First-principles data

Q: What does LDA give for ZnCdN4F4 (C2/m, No. 12) (remark: doubtful)?
A: The hole mass (harmonic mean over directions) is 3.492 m_e.

Q: What does BEEF-vdW give for Li4SrBi2 (R-3m, No. 166)?
A: The hole mass (harmonic mean over directions) is 0.170 m_e.

Task: estimate the r²SCAN result for La2InGaO6 (R-3, No. 148) (remark: doubtful).
Answer: hole mass (harmonic mean over directions) 1.502 m_e

Q: What does HSE give for AuSbF6 (R-3, No. 148) (remark: doubtful)?
A: The hole mass (harmonic mean over directions) is 3.982 m_e.

Q: What does r²SCAN+D4 give for Ba2SeH2 (P-3m1)?
A: The hole mass (harmonic mean over directions) is 0.710 m_e.

Task: estimate the optB86b-vdW result for SnPb4S2Te3 (Cm, No. 8).
Answer: hole mass (harmonic mean over directions) 0.121 m_e

Task: estimate the r²SCAN+rVV10 result for PbGe2SeTe2 (P3m1, No. 156).
Answer: hole mass (harmonic mean over directions) 0.218 m_e

Q: What does r²SCAN give for Na2Al2SeS3 (P1, No. 1) (remark: doubtful)?
A: The hole mass (harmonic mean over directions) is 1.692 m_e.